crystal & symmetry & theory & lowest ω_opt(Γ) (< 0 if imaginary) [cm^-1] \\
\hline
V₂Fe₃Si & P6₃/mmc & PBEsol & 103.5 \\
CsRbH2Cl4 & I422 & PBEsol & 38.12 \\